Computed values

initially unpassivated iridium (111) surface with sulfur adsorbed to an areal density of 7.9 atoms/nm², removal of one surface atom as Ir(g), 0.76 nm² cell
functional: rev-vdW-DF2//r2SCAN+rVV10
remark: not checked against measurements; an upper bound
energy of removal at the most favourable site found, using surface ligands where any are needed: 8.55 eV